Computed values

Task: estimate the r²SCAN on HSE06 geometries result for the Al vacancy (V_Al) in α-Al2O3 (space group R-3c) (charge -1, spin 1, about C1 symmetry, nucleus: O with 3 Al at 1.77 to 1.84 Å, 3.12 Å from the atom with the most spin) (remark: the sign means little, as η is near 1).
Answer: quadrupolar coupling constant χ of oxygen-17 -1.17 MHz

Q: What does PBEsol on HSE06 geometries give for a W interstitial (W_i) in monoclinic HfO2 (charge -1, spin 1/2, about C1 symmetry, nucleus: O with 3 Hf at 2.13 to 2.21 Å and 1 W at 2.14 Å, 2.14 Å from the atom with the most spin) (remark: the sign means little, as η is near 1)?
A: The quadrupolar coupling constant χ of oxygen-17 is -2.60 MHz.